{"formula": "triclinic V2O3F3", "sg": "P1", "xc": "r2SCAN+U", "electron m* at 3° relative to [101] [mₑ]": 2.4, "electron m* at 21° relative to [01−1] [mₑ]": 3.0, "electron m* at 23° relative to [1−10] [mₑ]": 3.4}
{"formula": "rhombohedral Na2MnGeCl6", "sg": "R3", "xc": "HSE", "calculated direct band gap [eV]": 4.33}
{"formula": "Ba3Al2Te6", "sg": "C2/c", "xc": "r2SCAN+rVV10", "C44 [GPa]": 10.4, "C55 [GPa]": 14.8, "C66 [GPa]": 9.6, "C15 [GPa]": -1.0, "C25 [GPa]": 0.1, "C35 [GPa]": -2.6}
{"formula": "tetragonal intermetallic NdNi2Sn2", "sg": "I4/mmm", "xc": "r²SCAN", "density of states at the Fermi level with spin-orbit coupling [per eV per atom]": 0.67}